DFT results

| compound | space group | system | functional | calculated bandgap energy [eV] | experimental value |
|---|---|---|---|---|---|
| AgSc2Zr2 | #139 | - | HSE03 | 0.0 | - |
| SrCu2O3 | Pmmn | - | optB86b-vdW | 0.0 | - |
| MoO8SiY2 | #82 | - | HSE06 hybrid DFT | 3.9 | - |
| Sr2In | I4/mmm | - | HSE06 hybrid DFT | 0.0 | - |
| Al2Se2Te | #109 | - | DFT-LDA | 2.3 | - |
| MgHg3SSe2Te | Cm | +2.4% biaxial strain in the (100) plane | PBEsol0 | 1.1 | - |
| HfS6Se4Sn4 | #156 | biaxial ε_∥ = +1.5%, (0001) plane | SOGGA | 0.4 | - |
| SZn | #156 | biaxial ε_∥ = +2%, (11-20) plane | HSEsol | 3.0 | unstrained SZn (phase not stated): band gap = 3.8 eV (direct) |
| Au2HgGeTe4 | I-42m | +1% uniaxial strain along [100] | OFR2 | 0.0 | - |
| Al2SbBi | P-4m2 | - | SCAN0 | 1.8 | - |
| geikielite (MgTiO3) | R-3 | -2.4% uniaxial strain along [1-100] | DD-PBE0 | 5.7 | unstrained MgTiO3 (R-3): band gap = 3.7 eV (298 K) |
| GeLa3SSe | #5 | - | HSE06 hybrid DFT | 0.0 | - |
| C6Si5Ta | #156 | - | vdW-DF3-opt1 | 0.0 | - |
| Ruddlesden-Popper Ba2ZrO4 | I4/mmm | at 3 GPa | SOGGA | 2.9 | - |
| ordered In0.8Ga0.2P0.2As0.8 | #44 | - | HSE06 hybrid DFT | 0.6 | - |
| Li3SbTe4 | #121 | - | DFT (PBEsol) | 0.6 | - |